crystal	symmetry	theory	result
In2SiO5	P21/c	r2SCAN	computed minimum direct energy gap 2.55 eV
IrBiYSe$_{5}$	C2/m, No. 12	r2SCAN+rVV10	V/N 24 Å³/atom
CoYSi(10$\bar{1}$2) surface	P6$_{3}$/mmc, No. 194	r2SCAN	WF 3.9 eV
Sc$_{3}$N	R$\bar{3}$m, No. 166	the RPA on formation and cohesion (on r2SCAN's orbitals)	RPA-calculated E$_{form}$ -0.99 eV atom⁻¹; RPA cohesive energy 5.14 eV atom⁻¹